{"compound": "Y3Tl(111)", "space_group": "Pm-3m", "method": "DFT-r2SCAN", "surface energy [J m-2]": 0.97}
{"compound": "lead tetraborate (PbB4O7)", "space_group": "Pmn2_1", "system": "(110) slab", "method": "DFT-r2SCAN", "surface energy [J m-2]": 0.83}
{"compound": "Nb7Ru6B8(10-11)", "space_group": "P6/m", "method": "DFT-r2SCAN", "surface energy [J m-2]": 3.32}
{"compound": "L21 Cu2MnSn(211)", "method": "DFT-r2SCAN", "surface energy [J m-2]": 1.01}
{"compound": "Ca2Au2Bi(010)", "space_group": "Cmmm", "method": "r2SCAN+rVV10", "surface energy [J m-2]": 0.82}
{"compound": "Sc4SeS3(201)", "space_group": "Cmmm", "method": "r2SCAN+rVV10", "surface energy [J m-2]": 0.79}
{"compound": "K2PdAs2(130)", "space_group": "Cmcm", "method": "r2SCAN+rVV10", "remark": "may be polar", "surface energy [J m-2]": 0.53}
{"compound": "rubidium magnesium chloride (RbMgCl3)", "space_group": "P6_3/mmc", "system": "(10-12) slab", "method": "r2SCAN+rVV10", "surface energy [J m-2]": 0.36}
{"compound": "Mn3Co4Ge(100)", "space_group": "I4/mmm", "method": "DFT-r2SCAN", "surface energy [J m-2]": 2.20}
{"compound": "Cu2BeSnTe4(213)", "space_group": "I-4", "method": "r2SCAN+rVV10", "remark": "may be polar", "surface energy [J m-2]": 0.56}
{"compound": "NiAl2(314)", "space_group": "I4/mmm", "system": "spin-paired calculation", "method": "DFT-r2SCAN", "surface energy [J m-2]": 1.80}
{"compound": "Pd5Pt3(11-20)", "space_group": "R-3m", "method": "DFT-r2SCAN", "surface energy [J m-2]": 1.89}
{"compound": "potassium pentafluoroantimonate(III) (K2SbF5)", "space_group": "Cmcm", "system": "(010) slab", "method": "DFT-r2SCAN", "surface energy [J m-2]": 0.08}
{"compound": "LiBi9Si6O26(0001)", "space_group": "P3", "method": "DFT-r2SCAN", "remark": "may be polar", "surface energy [J m-2]": 0.84}
{"compound": "ScGa(BO3)2", "space_group": "R-3", "system": "(10-14) surface", "method": "DFT-r2SCAN", "surface energy [J m-2]": 0.91}
{"compound": "Sr3Au4Al4(100)", "space_group": "I-43m", "method": "DFT-PBEsol", "surface energy [J m-2]": 1.01}
{"compound": "La2Pd6P3", "space_group": "P-62m", "system": "(21-30) surface", "method": "DFT-PBEsol", "surface energy [J m-2]": 1.25}
{"compound": "Mn4Ta2O9(0001)", "space_group": "P-3c1", "method": "r2SCAN+U", "surface energy [J m-2]": 0.88}
{"compound": "MnSi15N32", "space_group": "R-3", "system": "(13-41) surface", "method": "DFT-r2SCAN", "remark": "may be polar", "surface energy [J m-2]": 3.27}
{"compound": "CaZn15Ge16O48(0001)", "space_group": "R3", "method": "DFT-r2SCAN", "surface energy [J m-2]": 0.60}
{"compound": "Nb7Zn6(20-25)", "space_group": "R-3m", "method": "DFT-r2SCAN", "surface energy [J m-2]": 2.15}
{"compound": "Nb3Si(130)", "space_group": "I-4", "method": "DFT-r2SCAN", "surface energy [J m-2]": 2.49}
{"compound": "Mg2GeSe4", "space_group": "I-4", "system": "(112) surface", "method": "r2SCAN+rVV10", "surface energy [J m-2]": 0.61}
{"compound": "Mn2Ga3(100)", "space_group": "P4/m", "method": "DFT-r2SCAN", "surface energy [J m-2]": 1.13}
{"compound": "K3Cu3P2(0001)", "space_group": "R-3m", "method": "r2SCAN+rVV10", "surface energy [J m-2]": 0.40}
{"compound": "MgBeSn2P4(123)", "space_group": "I-4", "method": "DFT-r2SCAN", "remark": "may be polar", "surface energy [J m-2]": 0.98}
{"compound": "La2Cu7Ga3(10-2)", "space_group": "P2/m", "method": "DFT-r2SCAN", "surface energy [J m-2]": 1.26}
{"compound": "AgCdGaSe3(112)", "space_group": "Cm", "method": "DFT-r2SCAN", "surface energy [J m-2]": 0.33}
{"compound": "LiNi2Ga(101)", "space_group": "I4/mmm", "system": "spin-paired calculation", "method": "DFT-r2SCAN", "surface energy [J m-2]": 1.56}
{"compound": "FeGa4Al", "space_group": "I4/mcm", "system": "(112) surface", "method": "DFT-r2SCAN", "surface energy [J m-2]": 1.08}
{"compound": "Mg2SnSiAs4", "space_group": "I-4", "system": "(114) surface", "method": "r2SCAN+rVV10", "surface energy [J m-2]": 0.84}
{"compound": "BaMgPF(102)", "space_group": "P4/nmm", "method": "DFT-r2SCAN", "surface energy [J m-2]": 0.59}